[transition-state theory on optB88-vdW//r2SCAN+rVV10] Ru(0001) with O adatoms occupying 25% of the hcp hollow sites in a (2×2) array, reaction Ru(EtCp)2 → C14H17Ru* + H* (by C-H scission, with the H going to the surface's O; Ru(EtCp)2 = bis(ethylcyclopentadienyl)ruthenium), 1.01 nm² periodic slab, gas held at 10 Pa (remark: r2SCAN+rVV10 missed its lab check on sticking probabilities; a higher saddle may lie on the way; crowded by its periodic images; the saddle covers only part of the step; with estimated vibrations): log10 of the first-order rate constant for reaction of the adsorbed species, in s⁻¹, at 250 °C = 7.6
[transition-state theory on optB88-vdW//r2SCAN+rVV10] clean W(110), reaction HfCp(NMe2)3 → Hf(C5H5)(NMe2)2* + NMe2* (HfCp(NMe2)3 = (cyclopentadienyl)tris(dimethylamido)hafnium) at a full inhibitor layer of benzaldehyde (bound by benzaldehyde → C7H5O* + ½ H2; 2.0 per nm²), 1.48 nm² periodic slab, gas held at 10 Pa (remark: not checked against measurements; from a constrained structure, not a true saddle; the inhibitors move aside, over an unknown barrier; with estimated vibrations): log10 of the first-order rate constant for reaction of the adsorbed species, in s⁻¹, at 250 °C = -21.4
[transition-state theory on ωB97M-V//r2SCAN+rVV10] amorphous Si3N4 with 4.3 NH2 and 4.3 NH per 100 Å² of surface, reaction [C4H7O2]* + Ru(EtCp)2 → EtCp* + [C4H7O2]Ru(EtCp) (Ru(EtCp)2 = bis(ethylcyclopentadienyl)ruthenium) at a full inhibitor layer of butanoic acid (bound by nPrCOOH + NH2* → C4H7O2* + NH3; 4.3 per nm²), 1.16 nm² periodic slab, gas held at 10 Pa (remark: not checked against measurements; from a constrained structure, not a true saddle; its edge-sharing tetrahedra may be unusually reactive; one patch of a glass that a learned potential made; the slab has a lower form; with estimated vibrations): log10 of the first-order rate constant for reaction of the adsorbed species, in s⁻¹, at 250 °C = -67.0
[transition-state theory on ωB97M-V//r2SCAN+rVV10] amorphous SiO2 surface bearing 4.1 OH groups per nm², reaction O-[C4H12NSi]* + HfCpCl3 → O-Hf(C5H5)Cl2* + [C4H12NSi]Cl (HfCpCl3 = trichloro(cyclopentadienyl)hafnium) at a full inhibitor layer of bis(dimethylamino)dimethylsilane (bound by SiMe2(NMe2)2 + H* → SiC4H12N* + C2H7N; 2.1 per nm²), less one molecule per cell,, 1.45 nm² periodic slab, gas held at 10 Pa (remark: not checked against measurements; one patch of a glass that a learned potential made; the reference layer relaxed to a lower form; the slab has a lower form; with estimated vibrations): log10 of the first-order rate constant for reaction of the adsorbed species, in s⁻¹, at 250 °C = -2.6
[transition-state theory on optB88-vdW//r2SCAN+rVV10] TiN(100) (clean surface), reaction [C6H6N]* + Mo(C6H6)2 → [C6H6N]Mo(C6H6)* + C6H6 at a full inhibitor layer of aniline (bound by aniline → C6H6N* + ½ H2; 4.5 per nm²), 1.78 nm² periodic slab, gas held at 10 Pa (remark: not checked against measurements; a structure isn't fully relaxed; from a constrained structure, not a true saddle; with estimated vibrations): log10 of the first-order rate constant for reaction of the adsorbed species, in s⁻¹, at 250 °C = -42.7
[transition-state theory on optB88-vdW//r2SCAN+rVV10] bare Mo(110), reaction Mo(NMe2)4 → Mo(NMe2)3* + NMe2* (Mo(NMe2)4 = tetrakis(dimethylamido)molybdenum) at a full inhibitor layer of bis(dimethylamino)dimethylsilane (bound by SiMe2(NMe2)2 → SiC6H17N2* + ½ H2; 2.0 per nm²), 1.54 nm² cell, gas at 10 Pa (remark: not checked against measurements; an unconfirmed saddle; its electronic state is in doubt; the inhibitors move aside, over an unknown barrier; with estimated vibrations): log10 of the first-order rate constant for reaction of the adsorbed species, in s⁻¹, at 250 °C = -9.2
[transition-state theory on optB88-vdW//r2SCAN+rVV10] amorphous Al2O3 surface bearing 7.2 OH groups per nm², reaction GeH4 → GeH3* + H* (with the H going to the surface's O), 1.11 nm² periodic slab, gas held at 10 Pa (remark: r2SCAN+rVV10 missed its lab check on sticking probabilities; includes a surface proton's move; one patch of a glass that a learned potential made; the slab has a lower form; with estimated vibrations): log10 of the first-order rate constant for reaction of the adsorbed species, in s⁻¹, at 250 °C = -1.4
[transition-state theory on HSE06-D3(BJ)//r2SCAN+rVV10] amorphous HfO2 with 6.7 OH per nm², reaction O-H* + Hf(MeCp)2Me(OMe) → O-Hf(MeCp)2(OMe)* + CH4 (Hf(MeCp)2Me(OMe) = methoxo(methyl)bis(methylcyclopentadienyl)hafnium) at a full inhibitor layer of trimethoxy(propyl)silane (bound by Si(nPr)(OMe)3 + H* → SiC5H13O2* + CH4O; 2.5 per nm²), 1.19 nm² cell, gas at 10 Pa (remark: not checked against measurements; from a constrained structure, not a true saddle; one patch of a glass that a learned potential made; with estimated vibrations): log10 of the first-order rate constant for reaction of the adsorbed species, in s⁻¹, at 250 °C = -35.7
[transition-state theory on rev-vdW-DF2//r2SCAN+rVV10] clean Cu(111), reaction [C12H28NSi]* + Hf(NMe2)4 → NMe2* + [C12H28NSi]Hf(NMe2)3* (Hf(NMe2)4 = tetrakis(dimethylamido)hafnium) at a full inhibitor layer of (dimethylamino)dimethyl(octyl)silane (bound by SiMe2(nOct)(NMe2) → SiC12H28N* + ½ H2; 1.3 per nm²), 1.48 nm² periodic slab, gas held at 10 Pa (remark: not checked against measurements; an unconfirmed saddle; with estimated vibrations): log10 of the first-order rate constant for reaction of the adsorbed species, in s⁻¹, at 250 °C = -9.1